Simulation summary

- monoclinic Ba2Y2O5 in C2/m, Zr-on-Y substitution (Zr_Y): a hydrogen-like model (on r2SCAN's band mass) (remark: a hydrogen-like estimate) defect's deepest level by HSE06, from the nearer band edge 0.04 eV, Zr's donor level below the conduction-band bottom, by HSE06 0.04 eV
- monoclinic CsI4 in P21/c: r2SCAN+rVV10 volume 45.6 Å³ per atom